First-principles data

* a-InGaZnO$_4$ (cooling rate 270 K/ps), O vacancy with one H 3.7 Å away (charge 0; as H on metal; the missing O was bonded to 2 In and 1 Ga; the metals nearest to the vacant site are In at 2.0 Å, Zn at 2.2 Å, Zn at 2.6 Å, Zn at 2.7 Å and Ga at 2.9 Å): r2SCAN (remark: not checked against measurements; a learned potential made the glass; it may ionize in a larger cell) rms EPR linewidth ΔB$_{rms}$ (whole pattern, In, Ga and H hyperfine structure) 613.4 mT, standard deviation of the full EPR spectrum due to In, Ga and H hyperfine splittings excluding the largest-contributing nucleus 15.2 mT, spin participation ratio (as a fraction of a cell of about 170 atoms) 0.031
* bare tetragonal SrTiO3(001), TiO2-ended, ordered monolayer of the amine C10H6F17N (R-NH2 → RNH2*, R = 1H,1H,2H,2H-perfluorodecyl), 3.3 molecules/nm², 1 per cell: rev-vdW-DF2 (remark: this kind of calculation missed its lab check) adlayer thickness from the outermost atom of the uncoated surface to that of the adsorbates, disregarding hydrogen 12.9 angstrom
* BHOC(CH$_3$)(CHC(CH$_3$)(O)) on Pt(111): rev-vdW-DF2 longest C-C bond length in the adsorbate 1.53 angstrom
* 8-formula-unit CaTiO$_3$ perovskite supercell with 6 Nd substituted for Ca and 6 Al for Ti, stress-free crystal modeled by one SQS with Pm symmetry, pseudocubic lattice constants a ≤ b ≤ c: r²SCAN+rVV10 (remark: not checked against measurements) cell parameter a 3.760 angstrom, lattice parameter b 3.770 angstrom, c-axis lattice constant 3.775 angstrom, volume per formula unit 53.51 Å3, mean bridging-anion bond angle between neighbouring octahedra 162.5 degrees, largest cell-angle deviation Δθ$_{max}$ from 90° 0.2 degrees